Calculated properties

r2SCAN meta-GGA gives TiAs2O7 (P2_1/c, monoclinic) (absolute temperature 600 K) a frequency below which heat is carried in 100 nm grains (50%) of 70 cm-1 and a frequency below which heat is carried in 100 nm grains (90%) of 298 cm-1. r2SCAN meta-GGA predicts that Ba2TiSnO6 (Fm-3m) (at 300 K) has a frequency below which heat is carried in 100 nm grains (50%) of 105 cm-1 and a frequency below which heat is carried in 100 nm grains (90%) of 307 cm-1. r2SCAN meta-GGA predicts that the nickel manganese selenide NiMnSe2 (P-3m1, trigonal) (absolute temperature 600 K) has a frequency below which heat is carried in 100 nm grains (50%) of 90 cm-1 and a frequency below which heat is carried in 100 nm grains (90%) of 153 cm-1. r2SCAN meta-GGA gives the strontium indium rhodium oxide Sr2InRh3O8 (R3m, rhombohedral) (absolute temperature 300 K) a frequency below which heat is carried in 100 nm grains (50%) of 144 cm-1 and a frequency below which heat is carried in 100 nm grains (90%) of 264 cm-1. r2SCAN meta-GGA predicts that Lu2GeO5 (Pnma) (at 600 K) has a frequency below which heat is carried in 100 nm grains (50%) of 66 cm-1 and a frequency below which heat is carried in 100 nm grains (90%) of 232 cm-1. r2SCAN+rVV10 predicts that the yttrium indium aluminum sulfide YIn2AlS6 (C2/c, monoclinic) (absolute temperature 600 K) has a frequency below which heat is carried in 100 nm grains (50%) of 35 cm-1 and a frequency below which heat is carried in 100 nm grains (90%) of 157 cm-1. r2SCAN meta-GGA gives double perovskite Sr2YbSbO6 (absolute temperature 600 K) a frequency below which heat is carried in 100 nm grains (50%) of 61 cm-1 and a frequency below which heat is carried in 100 nm grains (90%) of 202 cm-1. r2SCAN meta-GGA predicts that Tb2Cu(SO4)2(TeO3)2 (P-1, triclinic) (absolute temperature 600 K) has a frequency below which heat is carried in 100 nm grains (50%) of 48 cm-1 and a frequency below which heat is carried in 100 nm grains (90%) of 404 cm-1. r2SCAN meta-GGA gives SrCaLaBiO6 (Pc, monoclinic) (absolute temperature 300 K) a frequency below which heat is carried in 100 nm grains (50%) of 52 cm-1 and a frequency below which heat is carried in 100 nm grains (90%) of 141 cm-1. r2SCAN meta-GGA predicts that the scandium indium sulfide ScIn3S6 (P2_1/m, monoclinic) (absolute temperature 300 K) has a frequency below which heat is carried in 100 nm grains (50%) of 47 cm-1 and a frequency below which heat is carried in 100 nm grains (90%) of 149 cm-1. r2SCAN+U gives the manganese scandium tin oxide MnSc2SnO6 (R3, rhombohedral) (absolute temperature 300 K) a frequency below which heat is carried in 100 nm grains (50%) of 89 cm-1 and a frequency below which heat is carried in 100 nm grains (90%) of 223 cm-1. r2SCAN meta-GGA predicts that the barium lanthanum oxide Ba2La2O5 (Pnma, orthorhombic) (absolute temperature 300 K) has a frequency below which heat is carried in 100 nm grains (50%) of 46 cm-1 and a frequency below which heat is carried in 100 nm grains (90%) of 235 cm-1. r2SCAN+rVV10 gives the cadmium gallium tin arsenide CdGa2SnAs4 (I-42m, tetragonal) (absolute temperature 600 K) a frequency below which heat is carried in 100 nm grains (50%) of 50 cm-1 and a frequency below which heat is carried in 100 nm grains (90%) of 127 cm-1. r2SCAN meta-GGA gives InAl11O17 (P63/mmc) (at 600 K) a frequency below which heat is carried in 100 nm grains (50%) of 145 cm-1 and a frequency below which heat is carried in 100 nm grains (90%) of 403 cm-1. r2SCAN+U gives LaCoB3O7 (Cmme) (at 600 K) a frequency below which heat is carried in 100 nm grains (50%) of 197 cm-1 and a frequency below which heat is carried in 100 nm grains (90%) of 719 cm-1. r2SCAN+U predicts that orthoferrite SmFeO3 (Pnma) (at 300 K) has a frequency below which heat is carried in 100 nm grains (50%) of 76 cm-1 and a frequency below which heat is carried in 100 nm grains (90%) of 284 cm-1. r2SCAN meta-GGA gives FrY3F10 (Fm-3m) (at 300 K) a frequency below which heat is carried in 100 nm grains (50%) of 54 cm-1 and a frequency below which heat is carried in 100 nm grains (90%) of 201 cm-1. r2SCAN meta-GGA predicts that SnTaO3 (C2) (at 600 K) has a frequency below which heat is carried in 100 nm grains (50%) of 52 cm-1 and a frequency below which heat is carried in 100 nm grains (90%) of 244 cm-1. r2SCAN meta-GGA predicts that K2Sn2Si2O7 (P-3m1, trigonal) (absolute temperature 300 K) has a frequency below which heat is carried in 100 nm grains (50%) of 73 cm-1 and a frequency below which heat is carried in 100 nm grains (90%) of 180 cm-1. r2SCAN meta-GGA predicts that the platinum indium fluoride PtInF6 (P-1, triclinic) (absolute temperature 300 K) has a frequency below which heat is carried in 100 nm grains (50%) of 56 cm-1 and a frequency below which heat is carried in 100 nm grains (90%) of 132 cm-1. r2SCAN meta-GGA gives ZnSc2O4 (Fd-3m) (at 300 K) a frequency below which heat is carried in 100 nm grains (50%) of 103 cm-1 and a frequency below which heat is carried in 100 nm grains (90%) of 245 cm-1.